Calculated properties

Mg3RhCu2In3 (P-62m) was studied in MACE-MPA-0 (machine-learned potential), where its shear modulus (Hill average) equals 24.17 GPa, its Young's modulus (Hill average) equals 64.01 GPa, its elastic constant C11 equals 111.5 GPa, its elastic constant C12 equals 46.56 GPa, its elastic constant C13 equals 44.18 GPa and its elastic constant C33 equals 69.97 GPa.

Within PET-MAD-S 1.6 (machine-learned potential), SrCa2Au (P4mm, No. 99) is found to have a shear modulus (Hill average) of 15.37 GPa, a Young's modulus (Hill average) of 38.64 GPa, an elastic constant C11 of 57.44 GPa, an elastic constant C12 of 10.07 GPa, an elastic constant C13 of 16.11 GPa and an elastic constant C33 of 40.33 GPa.

Within MACE-MPA-0 (machine-learned potential), SnTeO5 (C2/c) is found to have a shear modulus (Hill average) of 20.92 GPa, a Young's modulus (Hill average) of 53.77 GPa, a highest zone-centre vibration of the computed cell of 799.4 cm⁻¹, a Poisson's ratio (Hill average) of 0.285, a longitudinal speed of sound in a polycrystal of 3.859 km/s and a transverse speed of sound in a polycrystal of 2.115 km/s.

MnGaB (Cmmm, No. 65) was studied in MACE-MPA-0 (machine-learned potential), where its shear modulus (Hill average) equals 84.80 GPa, its Young's modulus (Hill average) equals 216.0 GPa, its Poisson's ratio (Hill average) equals 0.274, its longitudinal speed of sound in a polycrystal equals 6.330 km/s, its transverse speed of sound in a polycrystal equals 3.534 km/s and its elastic Debye temperature equals 526.0 K.

RuRh2Co (P4/mmm) was studied in MACE-MPA-0 (machine-learned potential), where its shear modulus (Hill average) equals 146.8 GPa, its Young's modulus (Hill average) equals 373.9 GPa, its elastic constant C11 equals 505.4 GPa, its elastic constant C12 equals 115.8 GPa, its elastic constant C13 equals 208.4 GPa and its elastic constant C33 equals 402.7 GPa.

Within rigid-ion Morse (force field), Mg2ZnNiO4 (Cmmm, No. 65) (remark: not the ground state) is found to have a shear modulus (Hill average) of 107.1 GPa, a Young's modulus (Hill average) of 267.9 GPa, a highest zone-centre vibration of the computed cell of 713.8 cm⁻¹, an energy of mixing from Mg3NiO4 and Zn3NiO4 in the Cmmm structure of 1.993 meV/atom, a Poisson's ratio (Hill average) of 0.251 and a longitudinal speed of sound in a polycrystal of 7.815 km/s.

Within SevenNet-l3i5+D3(BJ) (machine-learned potential), Mg2GeSiO6 (P21/c, No. 14) is found to have a shear modulus (Hill average) of 129.5 GPa, a Young's modulus (Hill average) of 321.0 GPa, a Poisson's ratio (Hill average) of 0.239, a longitudinal speed of sound in a polycrystal of 9.000 km/s, a transverse speed of sound in a polycrystal of 5.268 km/s and an elastic Debye temperature of 844.6 K.

Mn2Fe3Ni7 (F222, No. 22) was studied in MACE-MPA-0 (machine-learned potential), where its shear modulus (Hill average) equals 89.14 GPa, its Young's modulus (Hill average) equals 227.8 GPa and its Poisson's ratio (Hill average) equals 0.278.

PtSbAs (P213) was studied in SevenNet-l3i5 (machine-learned potential), where its shear modulus (Hill average) equals 34.63 GPa, its Young's modulus (Hill average) equals 94.16 GPa, its elastic constant C11 equals 163.9 GPa, its elastic constant C12 equals 85.86 GPa, its elastic constant C44 equals 31.98 GPa and its Poisson's ratio (Hill average) equals 0.360.

TeAsI (P21/m) was studied in MACE-MPA-0+D3(BJ) (machine-learned potential), where its shear modulus (Hill average) equals 12.46 GPa, its Young's modulus (Hill average) equals 32.34 GPa and its Poisson's ratio (Hill average) equals 0.298.

NbCo4Ag (F-43m, No. 216) was studied in DFT (PBEsol), where its shear modulus (Hill average) equals 96.49 GPa, its Young's modulus (Hill average) equals 251.6 GPa, its elastic constant C11 equals 327.8 GPa, its elastic constant C12 equals 156.9 GPa, its elastic constant C44 equals 104.7 GPa and its Poisson's ratio (Hill average) equals 0.304.

Ca3PBr3 (Pm-3m, No. 221) was studied in vdW-DF2, where its shear modulus (Hill average) equals 23.66 GPa, its Young's modulus (Hill average) equals 58.33 GPa, its elastic constant C11 equals 81.13 GPa, its elastic constant C12 equals 13.92 GPa, its elastic constant C44 equals 18.66 GPa and its Poisson's ratio (Hill average) equals 0.232.

RhAl4Ge (I41/amd, No. 141) was studied in MACE-MPA-0 (machine-learned potential), where its shear modulus (Hill average) equals 34.64 GPa, its Young's modulus (Hill average) equals 92.04 GPa, its elastic constant C11 equals 117.3 GPa, its elastic constant C12 equals 76.99 GPa, its elastic constant C13 equals 70.51 GPa and its elastic constant C33 equals 135.3 GPa.

Within hybrid DFT (HSE06), BaSr3Sb2O (I4mm) is found to have a shear modulus (Hill average) of 26.36 GPa, a Young's modulus (Hill average) of 64.48 GPa, an elastic constant C11 of 82.42 GPa, an elastic constant C12 of 24.31 GPa, an elastic constant C13 of 21.31 GPa and an elastic constant C33 of 56.89 GPa.

Ru4Pt2CoNiAl8 (I4/mmm) was studied in PET-OMat-S (machine-learned potential), where its shear modulus (Hill average) equals 96.11 GPa, its Young's modulus (Hill average) equals 245.2 GPa, its highest zone-centre vibration of the computed cell equals 380.9 cm⁻¹, its energy of mixing from Ru2PtCoAl4 and Ru2PtNiAl4 in the P4/mmm structure equals -2.141 meV/atom, its Poisson's ratio (Hill average) equals 0.276 and its longitudinal speed of sound in a polycrystal equals 5.969 km/s.

Zn3SSeTe (Imm2, No. 44) was studied in PET-OMAD-S (machine-learned potential), where its shear modulus (Hill average) equals 26.46 GPa, its Young's modulus (Hill average) equals 69.28 GPa, its Poisson's ratio (Hill average) equals 0.309, its longitudinal speed of sound in a polycrystal equals 4.283 km/s, its transverse speed of sound in a polycrystal equals 2.251 km/s and its elastic Debye temperature equals 263.4 K.

RbNaTlBi (R3m, No. 160) was studied in MACE-MPA-0 (machine-learned potential), where its shear modulus (Hill average) equals 6.06 GPa, its Young's modulus (Hill average) equals 15.13 GPa, its elastic constant C11 equals 24.53 GPa, its elastic constant C12 equals 9.32 GPa, its elastic constant C13 equals 3.47 GPa and its elastic constant C33 equals 14.10 GPa.

Within DFT (PBEsol), BeCd3S2Te2 (R3m) is found to have a shear modulus (Hill average) of 17.96 GPa, a Young's modulus (Hill average) of 48.44 GPa, an elastic constant C11 of 79.06 GPa, an elastic constant C12 of 37.93 GPa, an elastic constant C13 of 36.82 GPa and an elastic constant C33 of 101.2 GPa.

MgLaNi2As2 (P-3m1) was studied in SevenNet-l3i5 (machine-learned potential), where its shear modulus (Hill average) equals 35.55 GPa, its Young's modulus (Hill average) equals 94.69 GPa, its elastic constant C11 equals 148.3 GPa, its elastic constant C12 equals 70.21 GPa, its elastic constant C13 equals 68.43 GPa and its elastic constant C33 equals 133.9 GPa.

W2IrRh5 (Amm2) was studied in PET-OMAD-S (machine-learned potential), where its shear modulus (Hill average) equals 143.2 GPa, its Young's modulus (Hill average) equals 371.3 GPa, its Poisson's ratio (Hill average) equals 0.297, its longitudinal speed of sound in a polycrystal equals 5.563 km/s, its transverse speed of sound in a polycrystal equals 2.991 km/s and its elastic Debye temperature equals 413.2 K.

Hg3STe2 (Cmc21, No. 36) was studied in PET-OMat-S+D3(BJ) (machine-learned potential), where its shear modulus (Hill average) equals 12.34 GPa, its Young's modulus (Hill average) equals 33.86 GPa, its Poisson's ratio (Hill average) equals 0.373, its longitudinal speed of sound in a polycrystal equals 2.802 km/s, its transverse speed of sound in a polycrystal equals 1.262 km/s and its elastic Debye temperature equals 133.8 K.

Within SevenNet-l3i5 (machine-learned potential), Ti3GeC (Cmcm, No. 63) is found to have a shear modulus (Hill average) of 68.57 GPa, a Young's modulus (Hill average) of 178.6 GPa, a Poisson's ratio (Hill average) of 0.302, a longitudinal speed of sound in a polycrystal of 6.679 km/s, a transverse speed of sound in a polycrystal of 3.555 km/s and an elastic Debye temperature of 491.0 K.

Ag7Cu3 (P4/mmm, No. 123) was studied in EAM (force field), where its shear modulus (Hill average) equals 30.74 GPa, its Young's modulus (Hill average) equals 84.54 GPa, its elastic constant C11 equals 151.3 GPa, its elastic constant C12 equals 77.92 GPa, its elastic constant C13 equals 107.3 GPa and its elastic constant C33 equals 127.4 GPa.

Sc6GeS5 (C2/m, No. 12) was studied in SevenNet-0 (machine-learned potential), where its shear modulus (Hill average) equals 29.21 GPa, its Young's modulus (Hill average) equals 78.98 GPa, its Poisson's ratio (Hill average) equals 0.352, its longitudinal speed of sound in a polycrystal equals 5.822 km/s, its transverse speed of sound in a polycrystal equals 2.783 km/s and its elastic Debye temperature equals 352.7 K.

Cd3HgSe2S2 (Amm2, No. 38) was studied in Stillinger-Weber (force field), where its shear modulus (Hill average) equals 31.89 GPa, its Young's modulus (Hill average) equals 80.79 GPa, its highest zone-centre vibration of the computed cell equals 361.4 cm⁻¹, its energy of mixing from Cd3HgS4 and Cd3HgSe4 in the Amm2 structure equals 4.605 meV/atom, its Poisson's ratio (Hill average) equals 0.267 and its longitudinal speed of sound in a polycrystal equals 4.090 km/s.

Within PET-MAD-S 1.6 (machine-learned potential), K2Sn4Se5S3 (P1) is found to have a shear modulus (Hill average) of 8.42 GPa, a Young's modulus (Hill average) of 21.70 GPa, a highest zone-centre vibration of the computed cell of 356.1 cm⁻¹, an energy of mixing from KSn2Se4 and KSn2S4 in the Cm structure of 1.346 meV/atom, a Poisson's ratio (Hill average) of 0.289 and a longitudinal speed of sound in a polycrystal of 2.707 km/s.

NbPt2Pd6 (C2/m, No. 12) was studied in PET-OMAD-S (machine-learned potential), where its shear modulus (Hill average) equals 74.01 GPa, its Young's modulus (Hill average) equals 198.8 GPa, its Poisson's ratio (Hill average) equals 0.343, its longitudinal speed of sound in a polycrystal equals 4.710 km/s, its transverse speed of sound in a polycrystal equals 2.302 km/s and its elastic Debye temperature equals 313.4 K.

Ni2In2Bi (P3m1) was studied in MACE-MPA-0 (machine-learned potential), where its shear modulus (Hill average) equals 25.28 GPa, its Young's modulus (Hill average) equals 67.78 GPa, its elastic constant C11 equals 113.7 GPa, its elastic constant C12 equals 59.24 GPa, its elastic constant C13 equals 54.55 GPa and its elastic constant C33 equals 83.13 GPa.

Within PET-OMat-S (machine-learned potential), Mn3Fe8Si5 (Pm-3m) is found to have a shear modulus (Hill average) of 138.6 GPa, a Young's modulus (Hill average) of 356.0 GPa, an elastic constant C11 of 411.5 GPa, an elastic constant C12 of 207.5 GPa, an elastic constant C44 of 170.1 GPa and a Poisson's ratio (Hill average) of 0.285.

HgGa4Sb4Te (R3m, No. 160) was studied in SevenNet-l3i5 (machine-learned potential), where its shear modulus (Hill average) equals 15.44 GPa, its Young's modulus (Hill average) equals 38.61 GPa, its elastic constant C11 equals 48.79 GPa, its elastic constant C12 equals 15.46 GPa, its elastic constant C13 equals 12.76 GPa and its elastic constant C33 equals 52.44 GPa.

Within MACE-MPA-0 (machine-learned potential), BaGeAs2 (I-42d, No. 122) is found to have a shear modulus (Hill average) of 14.05 GPa, a Young's modulus (Hill average) of 37.86 GPa, an elastic constant C11 of 91.26 GPa, an elastic constant C12 of 46.75 GPa, an elastic constant C13 of 26.67 GPa and an elastic constant C33 of 38.76 GPa.

Pd4Ni2Pt3 (Fmm2, No. 42) was studied in EAM (force field), where its shear modulus (Hill average) equals 64.17 GPa, its Young's modulus (Hill average) equals 176.6 GPa, its highest zone-centre vibration of the computed cell equals 217.2 cm⁻¹, its energy of mixing from Pd4Ni5 and Pd4Pt5 in the I4/mmm structure equals -39.98 meV/atom, its Poisson's ratio (Hill average) equals 0.376 and its longitudinal speed of sound in a polycrystal equals 4.638 km/s.